First-principles data

Task: estimate the PBE result for MoFe2B4 in Immm (+2.25% biaxial strain in the (100) plane).
Answer: net magnetic moment μ 0.21 μ_B/atom